{"compound": "InGaZnO4 in a low-density amorphous state at 4.75 g/cm³", "system": "In atom (with a share of the trapped electrons; neighbours O at 2.03, 2.11 and 2.18 Å; nearest metal In at 2.72 Å; 3.72 Å from the defect) at interstitial H (charge -1; as a hydroxyl; nearest metals Zn at 2.6 Å, Zn at 2.6 Å, In at 2.7 Å, Ga at 2.8 Å and Ga at 3.1 Å)", "method": "r²SCAN", "remark": "not checked against measurements; a learned potential made the glass; metals trap two of the electrons, and in HSE06 such forms are almost never as stable as charge +1; without the cell's charged background, about 0.2 eV higher per unit of positive charge; with the core hole its sign may differ", "In 1s binding energy shift in the initial-state approximation, relative to the In mean in the pristine film [eV]": 0.22, "initial-state contribution to the In 1s binding energy shift, referenced to the same atom with no defect present [eV]": -0.10}